Calculated properties

With SevenNet-0 (machine-learned potential), we obtain for orthorhombic As2 In5 N2 P1 (Imm2) a shear modulus (Hill average) of 19.97 GPa, a Young's modulus (Hill average) of 54.16 GPa, a Poisson's ratio (Hill average) of 0.356, a Vickers hardness (empirical estimate) of 3.015 GPa, a longitudinal speed of sound in a polycrystal of 3.937 km/s and a transverse speed of sound in a polycrystal of 1.861 km/s.